Calculated properties

Q: What does PW6B95-D3(BJ)//ωB97X-D3(BJ) give for the pre-reaction complex of the gas-phase protolysis SnCl2 + CH3CH2OH → Sn(CH3CH2O)Cl + HCl (multiplicity = 1) (remark: not checked against measurements)?
A: The enthalpy relative to the separated reactants at 298 K is -73.1 kJ mol⁻¹.

Task: estimate the HSE06 hybrid DFT result for monoclinic (P21/c) HfO2 with Si on 3.12% of the cation sites and Ce on 3.12% of the cation sites (stress-free, one quasi-random Hf30SiCeO64 cell).
Answer: direction-averaged clamped-strain static permittivity 17.3, smallest principal component of the clamped static dielectric tensor 14.8, middle eigenvalue of the static dielectric tensor at fixed strain 17.4 and largest principal static εr at constant strain 19.6

Task: estimate the HSE06 hybrid DFT result for a Ni dopant on a B site in Al7BN8 in Cm, monoclinic (alloy with an ordered atomic arrangement) (remark: this method missed its lab check on levels).
Answer: ZPL energy for electron capture by the 0 charge state 3.44 eV, E_rel (e⁻ capture at q = 0) 0.72 eV, average phonon energy ⟨ħω⟩ for electron trapping at a defect of charge 0 87 meV, lower bound on the electron–phonon coupling strength (Huang–Rhys S) for electron capture at defect charge 0 8.2, classical NMP barrier (e⁻ capture, initial charge state 0) 2.57 eV and emission peak energy for radiative electron capture in charge state 0 2.72 eV

Q: What does HSE06 hybrid DFT give for a Ge–Cu defect pair (Ge_Si–Cu_i) in alpha-quartz SiO2 (ground-state structure at each charge state q) (remark: the supercell may bias an open shell's anisotropy; not checked against measurements)?
A: The shift of the defect formation energy on -1.5% hydrostatic volume change, q = +2, Fermi level pinned at the valence band maximum is 6 meV, the shift of the defect formation energy on +1.5% hydrostatic volume change, q = +2, Fermi level pinned at the valence band maximum is 6 meV, the ΔE_form (-2% biaxial strain, (001) plane, q = +2, EF at VBM) is 70 meV, the ΔE_form (+2% biaxial strain, (001) plane, q = +2, EF at VBM) is -8 meV, the ΔE_form (-1% strain, uniaxial stress ∥ [100], q = +2, EF at VBM, most stable orientation) is -10 meV and the ΔE_form (+1% strain, uniaxial stress ∥ [100], q = +2, EF at VBM, most stable orientation) is -16 meV.

Task: estimate the rev-vdW-DF2 result for the reaction CH2CCHCCH2* → CH2CCCCH2* + H* on Sc/Si-terminated ScSi(010) (axes c < a < b) (remark: not checked against measurements).
Answer: ΔE of reaction with adsorbates at infinite separation 0.12 eV

Q: What does r²SCAN+rVV10 give for the band of the O-H stretch of weakly hydrogen-bonded OH bonded to two Zn (one mode per cell) at the reacting site after the step O-H* + O-AlCl2* → (O)2AlCl* + HCl (earlier: AlCl3 monomer binds at O-H and loses Cl as HCl) on a-InGaZnO4 terminated by OH at an areal density of 6.9 nm⁻² (computational cell 1.2 nm² in area) (remark: not checked against measurements; one small patch, and a learned potential made the glass; other bonds also changed, which the equation doesn't show; the product may have lower forms)?
A: The surface-normal component of the infrared intensity per cell is 82 km/mol.

Q: What does harmonic transition-state theory on optB88-vdW//rev-vdW-DF2 give for the reaction Rh(acac)(CO)2* → Rh(acac)(CO)* + CO* on Rh(211) precovered with 7.3 CO per nm² (1.78 nm² cell, acac: acetylacetonate) (remark: the same calculation in rev-vdW-DF2 missed its lab check on clean surfaces' barriers; may be too fast, as any rise to the separated fragments isn't counted)?
A: The lg(k_fwd/s⁻¹) at 200 °C is 10.5, the lg(k_fwd/s⁻¹) at 300 °C is 10.9, the lg(k_fwd/s⁻¹) at 400 °C is 11.2 and the log10 of the unblocked reaction probability per gas-surface encounter at 300 °C (no blocking by the layer) is 0.0.

Q: What does LAK on r²SCAN geometries give for cubic SiC (3C, F-43m) with 3.12% of the carbon atoms replaced by zinc (1.5×10²¹ cm⁻³) (periodically repeated neutral dopants, lattice constants fixed at the undoped r2SCAN values, no SOC) (remark: not checked against measurements; the valence band edge is ill-defined)?
A: The calculated mean energy of the lowest minority-spin Zn p level in the gap (above the valence band edge) is 1.92 eV, the calculated bottom of the lowest minority-spin Zn p level in the gap (above the valence band edge) is 1.67 eV, the calculated top of the lowest minority-spin Zn p level in the gap (above the valence band edge) is 2.24 eV, the filling of the lowest minority-spin Zn p level in the gap is 50 % and the share on Zn of the lowest minority-spin Zn p level in the gap is 28 %.

Q: What does rev-vdW-DF2 give for Hf_1 on clean NiAl(110) (remark: the same calculation in r2SCAN+rVV10 missed its lab check on barriers)?
A: The minimum activation energy for surface diffusion by hopping is 0.652 eV and the surface migration energy by the hopping mechanism, second easiest direction is 0.841 eV.

Task: estimate the r²SCAN+rVV10 result for BCl3 on OH/H-terminated GaAs(110), one OH per top Ga and one H per top As (intact molecule, surface coverage 0.74 nm^-2) (remark: the surface is metastable, as it has a lower form; at best metastable, as a reacted form is lower in r2SCAN+rVV10).
Answer: min. d(B–O), adsorbate B to surface O 1.47 Å, shortest O-H···Cl hydrogen bond length, from surface H to acceptor Cl 2.43 Å and maximum change in B–Cl bond length upon adsorption 0.134 Å

Q: What does r²SCAN+rVV10//rev-vdW-DF2 give for WO2Cl2(ads) on Si-terminated t-WSi2(112) (Cl precoverage = 8.0 nm⁻²) (slab area 1.24 × 10⁻¹⁴ cm² per cell) (remark: the same calculation in rev-vdW-DF2 missed its lab check on clean surfaces; the surface itself rearranges; the layer rearranges into a higher form than its reference, and a lower one may exist; an adsorbed state may be short-lived; the layer has a lower arrangement that the search missed; may include a further rebuilding of the surface)?
A: The surface binding energy of the adsorbate, Eb (negative if bound) is -1.16 eV.

Task: estimate the LAK on r²SCAN geometries result for an In atom (bonded to 5 O; 3.58 Å from the defect) at an O vacancy holding one H (charge -1; as H on metal; the missing O was bonded to 2 In, 1 Ga and 1 Zn; nearest metals In at 2.1 Å, Zn at 2.1 Å, Ga at 2.3 Å, In at 2.9 Å and Ga at 3.4 Å) in In-Ga-Zn oxide (amorphous, 2:3:1 metal atomic ratio) (remark: such values missed their lab check, which had only other elements; a learned potential made the glass; it may ionize in a larger cell; metals trap two of the electrons, and in HSE06 such forms are almost never as stable as charge +1).
Answer: ¹¹⁵In NMR quadrupolar coupling parameter C_Q -194 MHz

Q: What does PBEsol on HSE06 geometries give for a vanadium dopant on a La site in hexagonal La2O3 (charge +1, spin 1/2, about Cs symmetry, nucleus: O with 1 V at 1.77 Å and 3 La at 2.61 to 2.72 Å, 1.77 Å from the atom with the most spin, mean of 2 alike)?
A: The Fermi contact hyperfine coupling a_iso of ¹⁷O is 3.49 MHz, the axial component of the ¹⁷O hyperfine tensor, (A∥ − A_iso)/2 is -2.04 MHz, the ¹⁷O quadrupolar coupling constant CQ is 0.81 MHz and the local spin population from Voronoi analysis is -0.010 electrons.

Task: estimate the CCSD(T)//ωB97X-D3(BJ) result for the gas-phase ion-pair formation e⁻ + SeMePh → SePh⁻ + CH3⁺ + e⁻ (remark: not checked against measurements).
Answer: thermodynamic energy threshold E_thr at 0 K 10.07 eV

Q: What does LAK on r²SCAN geometries give for a Ga atom (bonded to 5 O; to 4 O without the defect; 4.00 Å from the defect) at interstitial H (charge -1; as H on metal; nearest metals Zn at 1.7 Å, Zn at 1.7 Å, Ga at 2.6 Å, Ga at 3.1 Å and In at 3.3 Å) in In-Ga-Zn oxide (amorphous, 1:4:1 metal atomic ratio) (remark: such values missed their lab check; a learned potential made the glass; usually not the lowest form at this charge)?
A: The gallium-71 quadrupolar coupling C_Q is -12.9 MHz.

Q: What does rev-vdW-DF2//r²SCAN+rVV10 give for the ligand transfer F* + GaCl3 → Cl* + GaFCl2, which hands Cl to a top Al atom (originally bonded to 3 O and 3 F) on fluorinated (0001)-oriented alpha-phase Al2O3, fluorine areal density 15.3×10¹⁴ cm⁻² (periodic surface cell, 1.37 nm² in area) (remark: r2SCAN+rVV10 missed its lab check on barriers; a surface atom is also pulled from its site)?
A: The reaction barrier with respect to the adsorbed reactant is 2.00 eV, the apparent activation barrier relative to the separated reactants is 1.68 eV and the reverse activation energy from the adsorbed products is 0.12 eV.

Task: estimate the HSE06 hybrid DFT result for an Al–B defect pair (Al_Si–B_Si) in zircon-type HfSiO4 (charge -1, spin 1/2, about Cs symmetry, nucleus: Si with 4 O at 1.63 to 1.64 Å, 4.15 Å from the atom with the most spin).
Answer: local spin population from Voronoi analysis 0.000 electrons

Task: estimate the HSE06 hybrid DFT result for a vanadium dopant on a Zr site in baddeleyite (ZrO2) (charge +2, spin 1/2, about C1 symmetry, nucleus: O with 3 Zr at 2.15 to 2.22 Å and 1 O at 2.42 Å, with the most spin) (remark: a lower, rearranged state exists).
Answer: principal component of A(¹⁷O) with the smallest absolute value 69.1 MHz, ¹⁷O principal hyperfine coupling constant (middle by magnitude) 69.9 MHz, largest-magnitude principal value of the ¹⁷O hyperfine tensor -289 MHz and A_iso^core(¹⁷O) 103 MHz

Task: estimate the optB86b-vdW on r²SCAN geometries result for a Ca dopant on a Si site in Pd2Si in P-62m, hexagonal (lowest-energy inequivalent site, rich limits bounded by the elemental phases or spontaneous vacancy formation, competing compounds not considered) (remark: not checked against measurements).
Answer: Ca impurity formation energy in the Pd-rich limit, referenced to bulk Ca -1.19 eV and Ca impurity formation energy in the Si-rich limit, referenced to bulk Ca 0.83 eV

Task: estimate the rev-vdW-DF2//r²SCAN+rVV10 result for the reaction AsH2C(CH3)3(g) → AsHC(CH3)3* + H* (dissociative adsorption) at the two atoms of one dimer (bare As and bare As) on clean AlAs(001)-c(4×4)β (the dimer is the middle one of its block, 1.28 nm² cell) (remark: r2SCAN+rVV10 missed its lab check on barriers; other bonds change too).
Answer: activation energy for the back reaction 0.40 eV

Q: What does HSE06 hybrid DFT give for interstitial O near the interface of amorphous Al2O3 on bixbyite In2O3(001) (0.4 Å into the amorphous Al2O3 from interface 2, bonded to 2 Al + 1 In at charge +2, bonded to 4 Al at charge -2) (remark: one site in one model; the defect moves or rebonds away from this site; its depth differs with its charge; this method missed its lab check)?
A: The Fermi level above the amorphous Al2O3 VBM at which charge states 0 and -2 have equal formation energy is 2.05 eV and the trap depth below the conduction band of amorphous Al2O3, 0/-2 transition is 3.39 eV.

Q: What does r2SCAN meta-GGA give for interstitial Mn in ScAl7N8 in Cm (an ordered alloy)?
A: The QTAIM charge of the Mn atom with the defect in the +4 charge state is 1.52 e, the QTAIM charge of the Mn atom with the defect in the +3 charge state is 1.19 e, the QTAIM charge of the Mn atom with the defect in the +2 charge state is 0.83 e, the QTAIM charge of the Mn atom with the defect in the +1 charge state is 0.47 e and the QTAIM charge of the Mn atom with the defect in the -1 charge state is -0.49 e.

Task: estimate the HISS result for an O vacancy with 2 N in place of 2 O beside it near the interface of orthorhombic Hf0.5Zr0.5O2(100) on amorphous Al2O3 (0.0 Å into the amorphous Al2O3 from interface 1) (remark: one site in one model; the glass itself may hold the carrier; the defect moves or rebonds away from this site; includes a wider rearrangement of the stack; the same calculation in HSE06 missed its lab check).
Answer: Fermi energy, from the orthorhombic Hf0.5Zr0.5O2 VBM, at which charge states -1 and -2 are equally stable 5.88 eV

Task: estimate the ωB97X-D3(BJ) result for the transition state of the gas-phase oxidative addition Rh(Me-amd)(CO)2 + SiH2Cl2 → RhH(Me-amd)(SiHCl2)(CO)2 (singlet path; Me-amd: N,N'-dimethylacetamidinate).
Answer: imaginary frequency magnitude 136 cm^-1 and Hirshfeld fragment charge (first reactant) 0.14 e

Q: What does HSE06 on r²SCAN geometries give for a Zn atom (bonded to 4 O at 1.92 to 2.06 Å) in amorphous Ga-Zn oxide (Ga:Zn = 5:1) (defect-free, quenched sample 3) (remark: such values missed their lab check; a learned potential made the glass)?
A: The ⁶⁷Zn C_Q is -13.4 MHz.

Task: estimate the r2SCAN meta-GGA result for Re on Rh's site in RhAl in Pm-3m (remark: not checked against measurements).
Answer: dissolution energy of Re with elemental bulk Re and Rh as reference states 1.75 eV

Task: estimate the transition-state theory on PBEsol result for an adsorbed Al monomer at a type-B step (triangular microfacet) on Pd(111) (remark: the same calculation in r2SCAN+rVV10 missed its lab check on barriers; the adatom is metastable, as it's lower once it enters or rearranges the surface; the program warned about an electronic state; only a scale, as the barrier is under 3 kT).
Answer: intralayer hop rate per path on the terrace, 400 °C 2.6e+11 s⁻¹

Task: estimate the ωB97M-V/SMD//B3LYP-D4 with 12 explicit outer waters result for the aqueous equilibrium [Ce(H2O)8]³⁺ + H2PO2⁻ ⇌ [Ce(H2PO2)(H2O)7]²⁺ + H2O (ligand, in any protonation state: hypophosphite) (remark: this method missed its lab check; the method's mean absolute error on like measurements is 2.5 log units).
Answer: log stability constant (log₁₀ K) at 25 °C 3.3 and standard reaction Gibbs energy at 25 °C -18.7 kJ mol⁻¹

Task: estimate the r²SCAN-D4//ωB97X-D3(BJ) result for the bimolecular gas-phase exchange BH2CH3 + SiH4 → BH3 + SiH3CH3 (remark: not checked against measurements).
Answer: 298 K activation enthalpy for the singlet channel measured from the separated-reactant asymptote 58.4 kJ mol⁻¹

Q: What does r²SCAN+rVV10 give for acetic acid adsorbed on AlN(10-10), with one NH2 on each top Al and one H on each top N (intact molecule, surface coverage 1.08 nm^-2) (remark: at best metastable, as a reacted form is lower in r2SCAN+rVV10)?
A: The net Bader charge of the adsorbate is -0.11 e and the vacuum level shift ΔE_vac due to adsorption is 0.61 eV.

Task: estimate the B3LYP-D4/C-PCM result for the first transition state in the wet etching of SiO2 by F⁻(aq), modeled as Si-O bond breaking in the Si(OH)F2-OSiH3 cluster (4 further explicit waters, etchant at 1 mol/L, associative path; at this point: Si-F forms) (remark: the vibrations don't confirm a saddle).
Answer: r(Si–O_leaving) 1.613 Å, imaginary frequency magnitude 19 cm^-1, d(Si–F) of the forming bond 2.418 Å and ∠(forming bond, bond to LG) 79 °

Q: What does binary-encounter-Bethe (BEB) theory on G0W0 levels//ωB97X-D3(BJ) give for gaseous Ru(CO)4(py) (name: tetracarbonyl(pyridine)ruthenium) (remark: not checked against measurements)?
A: The electron-impact TICS at 50 eV is 29.0 Å², the electron-impact TICS at 70 eV is 31.4 Å², the electron-impact TICS at 100 eV is 31.3 Å², the electron-impact TICS at 200 eV is 25.8 Å², the electron-impact TICS at 500 eV is 15.6 Å² and the electron-impact TICS at 1000 eV is 9.61 Å².